First-principles data

TiAl [P4/mmm], Ar migration by the interstitial mechanism, in the fastest direction, within the (001) plane / RPBE + harmonic transition-state theory on rescaled r²SCAN geometries and vibrations (remark: not checked against measurements; run without spin, though r2SCAN would give the crystal moments; most of the impurity would be trapped at vacancies, so a measured diffusivity would be lower; reaching this path from the most stable site may cost more) / common logarithm of the diffusion constant in m² s⁻¹ at 100 °C: -20.0 / common logarithm of the diffusion constant in m² s⁻¹ at 400 °C: -13.8 / common logarithm of the diffusion constant in m² s⁻¹ at 800 °C: -10.8 / activation energy for diffusion from the Arrhenius slope at 400 °C: 1.03 eV / log10 of the diffusion pre-exponential factor D_0 (m²/s) at 400 °C: -6.1
tetragonal SrTiO3 [I4/mcm], point defect Re(Ti), charge 0, spin 3/2, about C4h symmetry, nucleus: Ti with 6 O at 1.93 to 1.96 Å, 3.92 Å from the atom with the most spin, mean of 6 alike / PBEsol on HSE06 geometries (remark: hardly checked against measurements for such a metal; some of the distortion may be the host's own; the orbital term is left out, and may be large) / axial component of the ⁴⁷Ti hyperfine tensor, (A∥ − a_iso)/2: -0.21 MHz
cubic InP [F-43m], chromium hopping between interstitial positions, path: the lowest for long-range travel, charge +1 / DFT (PBEsol) (remark: the same calculation in r2SCAN missed its lab check) / lowest eigenvalue of the saddle-point elastic dipole tensor relative to the orientation-averaged ground state (positive for lattice expansion): -1.6 eV / intermediate principal value of the saddle-point elastic dipole tensor relative to the orientation-averaged ground state (positive = expansive): 0.4 eV / maximum eigenvalue of the elastic dipole difference P_saddle − ⟨P_gs⟩, with ⟨ ⟩ the average over orientations (positive = expansive): 0.6 eV
bare Ta(110), surface Ta atom (bonded to H and 10 Ta; level with the adsorbate-free surface's top heavy atom; one of 3 alike) beside reacted SiH3(NiPr2) (split into C6H14NSi (on Ta) and 3 × H (on Ta)), coverage 0.81 per nm² / r²SCAN on r²SCAN+rVV10 geometries (remark: other products may be lower) / Bader atomic charge q(Ta) in the electronic ground state: 0.05 e / QTAIM charge of Ta in the presence of the core hole, including the hole's charge: -0.64 e / CLS_max − CLS_min for Ta 4f7/2 over like atoms (initial state): 0.14 eV
amorphous In-Zn mixed oxide with a molar In-to-Zn ratio of 1:3, O atom (bonded to 4 Zn; 3.66 Å from the defect) at interstitial H (charge +1; as a hydroxyl; nearest metals Zn at 2.4 Å, Zn at 2.4 Å, Zn at 2.6 Å, In at 2.6 Å and In at 2.9 Å) / HSE06 on r²SCAN geometries (remark: such values missed their lab check; a learned potential made the glass) / NQCC C_Q for ¹⁷O: -2.15 MHz
α-quartz SiO2, Al(Si)–S(O), charge +2, spin 1/2, about C1 symmetry, nucleus: Si with 3 O at 1.58 to 1.59 Å and 1 S at 2.35 Å, 2.35 Å from the atom with the most spin / r²SCAN on HSE06 geometries (remark: the isotropic part lacks core polarization) / ²⁹Si isotropic hf coupling (A_xx + A_yy + A_zz)/3: 23.1 MHz / axial component b of the ²⁹Si hyperfine tensor (A∥ = a + 2b): 0.95 MHz
amorphous Ga-Zn mixed oxide with a molar Ga-to-Zn ratio of 2:1, Ga atom (bonded to 4 O; 2.36 Å from the defect) at interstitial H (charge -1; as a hydroxyl; nearest metals Ga at 2.4 Å, Ga at 2.6 Å, Ga at 2.8 Å, Ga at 2.9 Å and Ga at 3.1 Å) / DFT (r2SCAN) (remark: not checked against measurements; a learned potential made the glass; metals trap two of the electrons; without the cell's charged background, about 0.2 eV higher per unit of positive charge; with the core hole its sign may differ) / initial-state ΔBE(Ga 1s) vs. the Ga mean in the defect-free film: 0.41 eV / initial-state Ga 1s core-level binding energy shift relative to the same atom in the defect-free structure: 0.26 eV
C6H6 adsorbed on Mo(321) precovered with 16.2 O per nm², 1.11 nm² cell / r²SCAN+rVV10//rev-vdW-DF2 (remark: the same calculation in rev-vdW-DF2 missed its lab check on clean surfaces) / energy of adsorption (negative = exothermic): -0.69 eV
bixbyite In2O3, Ga(In)–Ga(In), minimum-energy configuration at every charge state / hybrid DFT (HSE06) (remark: the pair may not be bound; not checked against measurements) / Ω_rel at q = 0: -16.2 Å³ / biaxial strain coefficient of the defect formation energy ((001) plane, tensile positive), lowest value over all orientations, charge state 0: 166 meV/% / maximum dE_f/dε over defect orientations for biaxial tensile strain in the (001) plane, charge state 0: 191 meV/% / lowest slope of formation energy vs. tensile strain among defect orientations, uniaxial stress along [110], charge 0: 33 meV/% / highest slope of formation energy vs. tensile strain among defect orientations, uniaxial stress along [110], charge 0: 80 meV/%
surface reaction Al(CH3)F_ads → AlF_ads + CH3_ads on Ni2Al3(10-11), Al termination / harmonic transition-state theory on rev-vdW-DF2 (remark: this method missed its lab check on barriers; the barrier may be too low, as DFT didn't follow the whole path) / base-10 logarithm of the forward reaction rate constant in s⁻¹ at 200 °C: 8.0 / base-10 logarithm of the forward reaction rate constant in s⁻¹ at 300 °C: 8.8 / base-10 logarithm of the forward reaction rate constant in s⁻¹ at 400 °C: 9.4 / log10 of the reverse reaction rate per site in s⁻¹ at unit coverages and 300 °C: 6.0
the gas-phase protolysis Ga(C2H5)3 + CH3SH → Ga(C2H5)2(CH3S) + C2H6 / CCSD(T)//ωB97X-D3(BJ) / Δ_rH(298 K): -115.4 kJ mol⁻¹
H3PO4-driven scission of the Ge–O bond of Ge(GeH3)3–OGeH3, a cluster model of native germanium oxide, in aqueous solution, with 3 extra explicit water molecules and 1 M etchant, via an associative route / ωB97M-V/C-PCM//B3LYP-D4 (remark: this method missed its lab check) / free energy of the pre-reaction complex with respect to the isolated reactants at 25 °C: 22.5 kJ mol⁻¹ / Gibbs free energy change at 25 °C from the separated reactants to transition state 1 (Ge-O bond-forming step): 76.0 kJ mol⁻¹ / ΔG_IM relative to the sum of the isolated reactants (adduct intermediate, T = 25 °C): 27.5 kJ mol⁻¹ / ΔG(separated reactants → product complex) at 25 °C: -0.3 kJ mol⁻¹